Computed values

BiSbSTe2 [P1, #1], neutral vacancy on the Sb sublattice (next to 1 S and 5 Te), 30-atom cell; PBE+D3(BJ); mean outward NN displacement Δr around the defect: -0.022 angstrom; maximum displacement of a host atom from its unrelaxed position: 0.514 angstrom
KHgSb [P6_3/mmc, #194], neutral vacancy on the K sublattice, 24-atom cell; PBEsol; mean outward NN displacement Δr around the defect: -0.028 angstrom; maximum displacement of a host atom from its unrelaxed position: 0.088 angstrom
RhIr3O8 [Cmmm, #65], neutral antisite Rh on the Ir sublattice (site 2 of 2), 24-atom cell; LDA; mean outward NN displacement Δr around the defect: 0.007 angstrom; maximum displacement of a host atom from its unrelaxed position: 0.011 angstrom
Ti2WMoAl12 [I4/mmm, #139], neutral antisite Mo on the Ti sublattice, 32-atom cell; PBEsol; mean outward NN displacement Δr around the defect: 0.003 angstrom; maximum displacement of a host atom from its unrelaxed position: 0.043 angstrom